DFT results

Task: estimate the r²SCAN+U result for Cs2MnP2O7 [#62].
Answer: average QTAIM charge of Cs 0.90 e, average QTAIM charge of Mn 1.59 e, average QTAIM charge of P 3.85 e and average QTAIM charge of O -1.59 e

Task: estimate the r2SCAN meta-GGA result for Fr2TlZrOF5 [#107].
Answer: r2SCAN gap without SOC 4.52 eV